According to r2SCAN+rVV10, SnTl3Na3I8 in No. 166 has a shortest Na–I bond length of 3.20 Å, a shortest Sn–I bond length of 3.21 Å and a shortest Tl–I bond length of 3.47 Å.